{"formula": "amorphous In-Ga-Zn-O (In:Ga:Zn = 1:3:2)", "case": "O atom (bonded to 1 Ga and 2 Zn; 3.01 Å from the defect) at an O vacancy holding one H (charge -1; as H on metal; the missing O was bonded to 1 In, 1 Ga and 1 Zn; nearest metals Zn at 1.8 Å, In at 2.3 Å, Ga at 2.8 Å, Zn at 3.2 Å and Ga at 3.5 Å)", "xc": "HSE06 on r²SCAN geometries", "remark": "such values missed their lab check; a learned potential made the glass; metals trap two of the electrons, and in HSE06 such forms are almost never as stable as charge +1; includes a lasting rearrangement of the glass", "¹⁷O quadrupolar coupling constant C_Q [MHz]": 4.49}
{"formula": "oxygen-vacancy–chlorine complex near the interface of an amorphous HfO2 film on amorphous In2O3", "case": "z = 2.0 Å into amorphous HfO2, with z = 0 at interface 1", "xc": "TASK", "remark": "one site in one model; a metastable level in HSE06; the same calculation in HSE06 missed its lab check", "Et − Ev (+2/+1), a-In2O3 [eV]": 0.13}
{"formula": "low-density amorphous InGaZnO4 (4.75 g/cm³)", "case": "O atom (neighbours Ga at 1.87 Å (which has 4 O), In at 2.09 Å (5 O), In at 2.21 Å (5 O), In at 2.54 Å (4 O); 2.4 Å from the defect) at an O vacancy (charge 0; the missing O was bonded to 2 In and 1 Ga; nearest metals Ga at 1.9 Å, In at 1.9 Å, In at 2.4 Å, Zn at 3.3 Å and Zn at 3.4 Å), convolved with a 1 eV broadening function, energies calibrated on the observed peak of ZnO", "xc": "LAK with a full core hole on r²SCAN geometries", "remark": "such values missed their lab check; a learned potential made the glass; the structure isn't a minimum in HSE06", "rising-edge energy at 0.25 Mb in the O K-edge absorption spectrum [eV]": 531.70, "centroid energy of the O K-edge absorption spectrum between 528 and 548 eV [eV]": 538.36, "oxygen K-edge absorption peak energy (1st of 2 peaks) [eV]": 535.3, "energy of the 2nd of 2 maxima in the oxygen K-edge X-ray absorption spectrum [eV]": 538.0}
{"formula": "the reaction Ru(acac)(CO)2* → Ru(acac)(CO)* + CO* on Ru(10-11)", "case": "acac: acetylacetonate", "xc": "harmonic transition-state theory on RPBE//rev-vdW-DF2", "remark": "only an estimate, as no saddle converged", "log₁₀ of the forward rate constant kf (s⁻¹) at 200 °C": 12.5, "log₁₀ of the forward rate constant kf (s⁻¹) at 300 °C": 12.6, "log₁₀ of the forward rate constant kf (s⁻¹) at 400 °C": 12.6, "log10 of the site-normalized backward rate constant in s⁻¹ at unit coverages, 300 °C": 11.4}
{"formula": "reactant complex of the gas-phase oxidative addition Rh(C2H4)Cp + HCl → RhH(C2H4)CpCl", "case": "calculated as a singlet", "xc": "PBE0-D3(BJ)//ωB97X-D3(BJ)", "remark": "not checked against measurements", "enthalpy minus the summed enthalpies of the isolated reactants, all at 298 K [kJ/mol]": -48.3}
{"formula": "W((CH3)3CN)(N(CH3)2) adsorbed on W(110)", "xc": "optB88-vdW//rev-vdW-DF2", "remark": "the same calculation in rev-vdW-DF2 missed its lab check", "formation energy ΔEf with respect to solid tungsten and gaseous CH4, NH3 and H2 [eV]": 2.07}
{"formula": "amorphous SiO2 with 4.1 OH per nm²", "case": "W(CO)6 adsorbed on a full inhibitor layer of (dimethylamino)trimethylsilane (bound by SiMe3(NMe2) + H* → SiC3H9* + C2H7N; 2.8 per nm²), less one molecule per cell,, 1.45 nm² cell", "xc": "rev-vdW-DF2//r²SCAN+rVV10", "remark": "not checked against measurements; one patch of a glass that a learned potential made; the slab has a lower form", "ΔE_ads for the molecularly adsorbed state (negative = stable) [eV]": -0.51}
{"formula": "Si40O40N18C10H14 model of amorphous SiOCN with 11 at.% hydrogen", "case": "one N2 molecule, at one cell's bottleneck, in a ring of 11 Si, 2 C, 2 N and 7 O atoms, centred 2.24 Å from the nearest atom of the undisturbed glass, closest contact N to H 2.41 Å", "xc": "transition-state theory on r²SCAN+rVV10", "remark": "not checked against measurements; the glass is a bond-switching model; for the intact gas, which may also react with the glass; uncertain by an order of magnitude or more; a real film may be far more permeable", "cell-specific log10 permeability (mol/(m s Pa), dilute gas, T = 25 °C)": -18.4, "cell-specific log10 permeability (mol/(m s Pa), dilute gas, T = 200 °C)": -17.1, "cell-specific log10 permeability (mol/(m s Pa), dilute gas, T = 400 °C)": -16.3}
{"formula": "gaseous ReOBr⁻", "case": "doublet, anion of: bromooxorhenium", "xc": "ωB97X-D3(BJ)", "ZPVE [eV]": 0.078}
{"formula": "M-phase (P21/c) Hf0.5Zr0.5O2 (-101) film with 7 layers of metal ions and vacuum on both sides", "case": "Hf planes alternating with Zr planes, no capping or adsorbates", "xc": "r²SCAN+rVV10", "remark": "the same calculation in HSE06 missed its lab check; the k-mesh can miss a band edge", "IE from the bulk valence band edge (two-face mean) [eV]": 6.71}
{"formula": "Mn_5 cluster on the clean m-HfO2(-111) surface", "case": "most favorable adsorption geometry found, cluster unreacted with the surface", "xc": "rev-vdW-DF2", "remark": "the same calculation in r2SCAN+rVV10 missed its lab check; rests on an intact structure that is metastable against reacting with the surface; a cluster changed between flat and heaped in this method; its magnetic state differs between methods", "Eb = [n E_adatom/slab − E_cluster/slab − (n − 1) E_slab]/n [eV]": 0.94, "energy cost of splitting off one atom as an isolated adatom [eV]": 1.74}
{"formula": "amorphous In2O3", "case": "O atom (bonded to 4 In at 2.18 to 2.35 Å), pristine structure from quench run 2", "xc": "HSE06 on r²SCAN geometries", "remark": "such values missed their lab check; a learned potential made the glass; the sign means little, as η is near 1", "¹⁷O quadrupolar coupling constant C_Q [MHz]": 2.91}
{"formula": "TiN(001)/a-HfO2/a-SiO2/TiN(001) with 1.7 nm⁻² of excess O", "case": "O atom (bonded to 2 Si at 1.60 to 1.63 Å with an angle of 156°; 2.5 Å from the defect's centre; 4.5 Å into the amorphous SiO2 from the electrode's outer plane) at F on O's site (2.1 Å into the amorphous SiO2 from the electrode's outer plane) in a stack", "xc": "PBEsol ΔSCF on r²SCAN geometries", "remark": "atoms' shifts narrowly missed their lab check; one small model of the interface; the shift's zero is unsure by a few tenths of an eV; includes this model's interface dipole", "O 1s core-level shift (CLS) referenced to the average binding energy 3 to 5.5 Å from the metal in amorphous HfO2 with the defect absent [eV]": 1.78, "O 1s core-level shift in the initial-state approximation, referenced to the average over sites 3–5.5 Å from the metal in defect-free a-HfO2 [eV]": 0.18, "O 1s core-level shift due to final-state effects, taking as reference the mean line 3 to 5.5 Å from the metal in the defect-free amorphous HfO2 layer [eV]": 1.60}
{"formula": "alpha-moly disilicide", "sg": "I4/mmm, No. 139", "case": "Mg at the Mo position (MgMo)", "xc": "PBEsol", "remark": "not checked against measurements", "lowest eigenvalue of the elastic dipole tensor (positive for lattice expansion) [eV]": 7.0, "second-largest principal component of the elastic dipole tensor (positive if the defect expands the lattice) [eV]": 8.2, "largest principal value of the elastic dipole tensor (positive for lattice expansion) [eV]": 8.2}
{"formula": "ordered Ga0.125Al0.875N", "sg": "Cm, No. 8", "case": "O at the N position (ON), at the 4b lattice site of an ordered alloy, with 3 aluminum and 1 gallium neighbours averaging 1.90 Å from the site, atoms exchanged with the pure elemental phases", "xc": "rev-vdW-DF2 with HSE06 band edges", "remark": "a lower state may be missing; not checked against measurements", "formation energy with the Fermi level at midgap [eV]": -2.26, "ground-state defect charge for EF − EV = Eg/2 [e]": 1}
{"formula": "Si-centred dangling bond with O₂Si back-bonds near the interface of SiO2 grown on Si(110)", "case": "1.4 Å into the amorphous SiO2 from interface 1, total charge +1, reaction: Si-H → bare Si + H in a nearby bond", "xc": "HISS", "remark": "one path at one site in one model; the same calculation in HSE06 missed its lab check", "energy of the transition state relative to the neutral passivated site alone and a hole at the valence edge of Si [eV]": 2.81, "energy of the final state relative to the neutral passivated site alone and a hole at the valence edge of Si [eV]": 2.15}
{"formula": "amorphous In-Ga-Zn-O (In:Ga:Zn = 4:2:3)", "case": "Zn atom (bonded to 5 O at 1.90 to 2.37 Å), pristine structure from quench run 6", "xc": "HSE06 on r²SCAN geometries", "remark": "such values missed their lab check; a learned potential made the glass", "⁶⁷Zn quadrupole coupling constant (C_Q) [MHz]": -26.6}
{"formula": "otherwise H-covered (11-20) surface of 4H-SiC", "case": "reaction H2O(g) → OH* + H* (dissociative adsorption; OH goes to the Si atom and H to the C atom) at two bonded surface atoms (bare Si and bare C), surface cell area 1.07 nm²", "xc": "rev-vdW-DF2//r²SCAN+rVV10", "remark": "not checked against measurements", "adsorption energy before reaction, E(adsorbed) − E(separated) [eV]": -0.89, "energy of reaction, from isolated reactants to product [eV]": -3.74}
{"formula": "polar orthorhombic (Pca21) ZrO2 with N on 3.12% of the anion sites and compensating vacancies on 1.56% of the O sites", "case": "(111) film at -2% biaxial strain, Zr32O61N2 cell", "xc": "r2SCAN", "remark": "not checked against measurements", "average low-frequency dielectric constant at constant strain": 25.1, "out-of-plane static dielectric constant at fixed strain": 26.6, "orientationally averaged ε∞": 5.12, "static dielectric constant for E ∥ a (long axis), clamped cell": 21.1, "constant-strain static dielectric constant, b-axis component": 25.5, "low-frequency dielectric constant along [001], the polar axis, at constant strain": 28.7}
{"formula": "gaseous ZnMe(NMe2)", "case": "name: (dimethylamido)(methyl)zinc", "xc": "ωB97M-V without VV10//ωB97X-D3(BJ)", "dipole moment [D]": 0.40}
{"formula": "Zn and Ta co-doped wurtzite AlN (4.17% and 2.08% of cation sites, respectively)", "case": "unstressed, disorder represented by a single Al45Zn2TaN48 quasirandom cell", "xc": "r²SCAN+rVV10", "effective coordination number of nitrogen": 4.0, "average bond length lav of N [Å]": 1.895}
{"formula": "gaseous IrCl(PF3)", "case": "name: chloro(trifluorophosphine)iridium", "xc": "ωB97M-V without VV10//ωB97X-D3(BJ)", "remark": "not checked against measurements", "isotropic static electronic polarizability [Å3]": 11.6}
{"formula": "zinc monoxide", "sg": "P63mc, No. 186", "case": "F_O at the (10-10) IDB* inversion domain boundary, charge state +1", "xc": "r2SCAN", "Bader charge on F at the site closest to the fault plane [e]": -0.81, "nearest-neighbour distance of F at the site closest to the fault plane [Å]": 2.113, "Bader charge on F in the bulk-like region far from the fault [e]": -0.81, "shortest interatomic distance to F at a site far from the fault [Å]": 2.159}
{"formula": "initially clean MgO(100) with 5.7 nm⁻² of O replaced, each by 2 Br", "case": "surface unit cell of 1.41 nm²", "xc": "r²SCAN+rVV10", "remark": "a rebuilt layer, which a real surface needn't reach; from a provisional projection", "mean ICOHP of the intact Mg–O back bonds before modification, for surface Mg bonded to 1 Br of the added atoms [eV]": -1.39, "post-modification mean ICOHP of surviving back bonds to O at surface Mg bonded to 1 added Br [eV]": -1.48}